With HSE12, we obtain for Mg2Pd3Sb [P-3m1] a DOS within ~0.2 eV of EF of 0.270 states/eV per atom.

With optB88-vdW, we obtain for Cu2SnSeTe2 [Cmc2_1] a DOS within ~0.4 eV of EF of 0.330 states/eV per atom.

Calculations on Y2VCu3 [R-3m] with PET-OMat-S (machine-learned potential) yield an elastic stiffness c44 of 20.38 GPa, a Poisson's ratio from the Hill-averaged bulk and shear moduli of 0.363, a polycrystalline longitudinal elastic wave velocity vl of 4.053 km/s, a polycrystalline transverse sound velocity of 1.879 km/s and a Debye temperature ΘD from the average sound velocity of 241.4 K.

Calculations on TaPt2 [Immm] with HSE06 yield a calculated band gap Eg of 0.00 eV.